Computed values

HgSc2Hf2N3 in P63/mmc, (10-12) face
functional: DFT (LDA)
electron work function: 3.65 eV

Mg3BeGa5 in P321, (0001) face
functional: DFT-r2SCAN
electron work function: 3.50 eV

Zr3In in Cmcm, (010) face
functional: DFT-r2SCAN
electron work function: 4.00 eV

Ir3In6Te in Fmm2, (010) face
functional: DFT-r2SCAN
electron work function: 4.15 eV

CrMnSi2 in P21, (10-2) surface
functional: r2SCAN+rVV10
electron work function: 4.45 eV

YTcSi2 in Cmcm, (150) face
functional: DFT-r2SCAN
electron work function: 4.21 eV

Li3Ta6W2Ir8Al5Sn3 in R3m, (11-20) face
functional: DFT-r2SCAN
electron work function: 4.12 eV

NaMoN2 in P63/mmc, (10-15) face
functional: DFT-r2SCAN
electron work function: 2.34 eV

Rh2WO6 in P42/mnm, (110) surface
functional: r2SCAN+U
electron work function: 5.85 eV

Ti2TaBi in P4/nmm, (001) face
functional: r2SCAN+rVV10
electron work function: 4.28 eV

Pt4Al in I4/m, (130) face
functional: DFT-r2SCAN
electron work function: 5.19 eV

Zr2Si in I4/mcm, (001) face
functional: r2SCAN+rVV10
electron work function: 4.31 eV

Hf8In4N5 in P-3m1, (0001) face
functional: DFT-r2SCAN
electron work function: 4.05 eV

ZrVN in P4/nmm, (001) face
functional: DFT-r2SCAN
electron work function: 2.53 eV

ZrGa2 in Cmmm, (110) surface
functional: DFT-r2SCAN
electron work function: 4.54 eV

Ta7PdSe in P4/nmm, (001) face
functional: rev-vdW-DF2
electron work function: 4.02 eV

antiperovskite Sc3InN in Pm-3m, (111) face
functional: DFT-r2SCAN
electron work function: 4.23 eV

Mn3Fe2Ge3 in P63/mcm, (10-10) surface
functional: DFT-r2SCAN
electron work function: 4.97 eV

VW2B4 in Immm, (110) face
functional: DFT-r2SCAN
electron work function: 4.68 eV

Pd2AlO6 in P42/mnm, (110) face
functional: DFT-r2SCAN
electron work function: 7.05 eV

Mn2NiPd5 in Cmmm, (221) surface
functional: DFT-r2SCAN
electron work function: 4.59 eV

ScIr2Al in Fm-3m, (210) face
functional: DFT-r2SCAN
electron work function: 3.87 eV

CoNi2Si3 in Cmmm, (201) surface
functional: DFT-r2SCAN
electron work function: 4.76 eV

Au2InTe6 in P-31m, (0001) face
functional: DFT-r2SCAN
electron work function: 5.08 eV